First-principles data

compound, symmetry, case, method, atomic volume [Å³ per atom]
wurtz-stannite Ag2HgGeS4, Pmn21, -, DFT (r2SCAN), 23
Pr4Ni8H, Pmm2, no spin, DFT (r2SCAN), 15